Computed values

Sn in Al10Ga36In2N48 by HSE (32% exact exchange) with Kumagai-Oba charge correction => depth of the (+/−) level -0.328 eV, U_eff 0.721 eV
Si(110) covered with 3 atomic planes of ZnS and topped with Ti by PBEsol => interfacial separation energy 1.04 J/m^2